Calculated properties

Formula	Symmetry	Case	experimental value	Method	Theoretical lowest direct bandgap [eV]
Al2BP2As	I-4m2	under biaxial strain of -0.8% in the (001) plane	-	HSE06	1.631
Ge3Si11	R3m	-	-	HSE06	1.944
tin dioxide	P3_221	-	SnO2 (tetragonal, P42/mnm): band gap = 3.6 eV	HSE06	3.353
Pb3Se2Te	C2/c	-	-	TASK	1.496